Compound; Symmetry; Functional; Result
K2AgAuCl6; C2/m; DFT-HSE06; calculated lowest direct bandgap 1.10 eV
RbXeF5; Cmcm; DFT-HSE06; calculated lowest direct bandgap 5.46 eV
cubic Pb2LuTaO6; -; DFT-HSE06; calculated lowest direct bandgap 3.49 eV
Mg5CdAs4; P3m1; DFT-HSE06; calculated lowest direct bandgap 1.36 eV
Ag2ZrCl6; P-31c; DFT-HSE06; calculated lowest direct bandgap 3.42 eV
Ca3MnS4; Cmmm; DFT-r2SCAN; calculated lowest direct bandgap 2.27 eV
LiCa2FeN2; P42/mcm; DFT-HSE06; "calculated lowest direct bandgap 1.43 eV; crystal density 3.02 g/cm³"
CdZn2F6; R-3; DFT-HSE06; calculated lowest direct bandgap 6.07 eV